Q: What does harmonic transition-state theory on r2SCAN+rVV10//rev-vdW-DF2 give for the reaction Ru(tmm)(CO)3* → Ru(tmm)(CO)2* + CO* on Ru(0001) precovered with 7.5 H per nm² (1.59 nm² cell, tmm: trimethylenemethane) (remark: the same calculation in rev-vdW-DF2 missed its lab check on clean surfaces' barriers; no saddle, as the path falls straight to the products; may be too fast, as any rise to the separated fragments isn't counted)?
A: The log10 of the reaction probability per collision from the gas (300 °C, if the layer doesn't block it) is 0.0.

Q: What does harmonic transition-state theory on RPBE//rev-vdW-DF2 give for the reaction AlH3(N(CH3)3)* → AlH2(N(CH3)3)* + H* on Al-terminated RuAl(100) precovered with 14.9 Al per nm² (1.07 nm² surface supercell) (remark: the layer is metastable; may be too fast, as any rise to the separated fragments isn't counted)?
A: The log10 of the reaction probability per collision from the gas (300 °C) is -4.9.

Task: estimate the harmonic transition-state theory on RPBE//rev-vdW-DF2 result for the reaction MoCp(CO)2(NO)* → Mo(CO)2(NO)* + (Cp)* on Mo(110) precovered with 1.1 (Cp) per nm² (1.75 nm² surface supercell) (remark: DFT didn't follow the whole path; may be too fast, as any rise to the separated fragments isn't counted).
Answer: log10 of the reaction probability per collision from the gas (300 °C, if the layer doesn't block it) -1.3

Q: What does harmonic transition-state theory on RPBE//rev-vdW-DF2 give for the reaction Ti(CH3CH(CH3)O)4* → Ti(CH3CH(CH3)O)3* + CH3CH(CH3)O* on Si-terminated C54-TiSi2(111) precovered with 17.6 Ti per nm² (1.82 nm² cell) (remark: only an estimate, as no saddle converged; may be too fast, as any rise to the separated fragments isn't counted)?
A: The log10 of the reaction probability per collision from the gas (300 °C) is 0.0.

Task: estimate the harmonic transition-state theory on rev-vdW-DF2 result for the reaction H2* → 2 H* on Si-terminated tetragonal MoSi2(112) precovered with 14.5 O per nm² (1.24 nm² surface supercell) (remark: this method missed its lab check on clean surfaces' barriers; the layer has a lower arrangement that the search missed; the surface itself rearranges; may include a further rebuilding of the surface).
Answer: log10 of the reaction probability per collision from the gas (300 °C, if the layer doesn't block it) -10.6

Q: What does harmonic transition-state theory on rev-vdW-DF2 give for the reaction AlH(CH3)2* → AlH(CH3)* + CH3* on Al/Ni-terminated NiAl(110) precovered with 8.5 CO per nm² (0.94 nm² cell) (remark: this method missed its lab check on clean surfaces' barriers; any barrier to entering the layer is left out)?
A: The log10 of the reaction probability per collision from the gas (300 °C, if the layer doesn't block it) is -3.9.

Task: estimate the harmonic transition-state theory on rev-vdW-DF2 result for the reaction Si2H6* → 2 SiH3* on Rh(111) precovered with 6.0 Cl per nm² (1.01 nm² cell) (remark: this method missed its lab check on clean surfaces' barriers; the path may rise further; only an estimate, as no saddle converged; further bonds break past the saddle).
Answer: log10 of the reaction probability per collision from the gas (300 °C, if the layer doesn't block it) -0.6

Q: What does harmonic transition-state theory on rev-vdW-DF2 give for AlH(CH3)2* dissociation to AlH(CH3)* and CH3* on the Al-terminated θ-CuAl2(001) surface at an acac precoverage of 2.2 nm⁻² (1.83 nm² cell, acac: acetylacetonate) (remark: this method missed its lab check on clean surfaces' barriers; the layer has a lower arrangement that the search missed; the surface itself rearranges; counts from the reactant's rearranged layer)?
A: The log10 of the reaction probability per collision from the gas (300 °C, if the layer doesn't block it) is 0.0.

Q: What does harmonic transition-state theory on RPBE//rev-vdW-DF2 give for SiI2(ads) → SiI(ads) + I(ads) on Si-terminated NbSi2(10-12)?
A: The log10 of the reaction probability per collision from the gas (300 °C) is 0.0.

Task: estimate the harmonic transition-state theory on r2SCAN+rVV10//rev-vdW-DF2 result for the reaction AlH2(acac)* → AlH(acac)* + H* on Al/Ir-terminated IrAl(110) (acac: acetylacetonate) (remark: the same calculation in rev-vdW-DF2 missed its lab check on barriers).
Answer: log10 of the reaction probability per collision from the gas (300 °C) 0.0

Q: What does harmonic transition-state theory on RPBE//rev-vdW-DF2 give for the reaction AlH2(Me-amd)* → AlH(Me-amd)* + H* on Ir(111) (Me-amd: N,N'-dimethylacetamidinate)?
A: The log10 of the reaction probability per collision from the gas (300 °C) is 0.0.